First-principles data

MACE-MPA-0 (machine-learned potential) run on Li₂Mg₄CoAu [#166], ε_[0001] = -2.4%, uniaxial finished: energy relative to the unstrained cell = 3.002 meV/atom, uniaxial stress, positive in tension = -2.438 GPa